Computed values

| Compound | Symmetry | System | Method | Phonon frequency below which 50% of the heat is carried for a grain size of 100 nm [cm⁻¹] | Phonon frequency below which 90% of the heat is carried for a grain size of 100 nm [cm⁻¹] |
|---|---|---|---|---|---|
| AlScO3 | P21/m | at 600 K | r²SCAN | 141 | 406 |
| Sc3C4 | P4/mnc | at 300 K | r²SCAN | 101 | 216 |